DFT results

formula  space group  case  method  remark  d_min(Mg–Mg) [Å]  shortest Mg–Si distance [Å]  shortest Mg–Ni distance [Å]  d_min(Si–Si) [Å]  shortest Si–Ni distance [Å]  d_min(Ni–Ni) [Å]
NiSi  Pnma  magnesium atoms randomly occupying silicon lattice sites, concentration 24% on the silicon sublattice, 12.0 per 100 sites overall  PBEsol  a cell changed shape, which a film might not allow  2.75  2.56  2.33  2.47  2.15  2.37